Computed values

* SnGeSc2Te5 (Cm): PBEsol (remark: doubtful: it includes the strain energy of another functional's geometry) mixing energy relative to Ge2Sc2Te5 and Sn2Sc2Te5 in the Cm structure 4.593 meV atom⁻¹
* Mn2ZnS3 (Immm), (001) slab, 21.4 Å thin film: PET-OMat-S (machine-learned potential) (remark: not the ground state) specific surface energy 0.6 J/m^2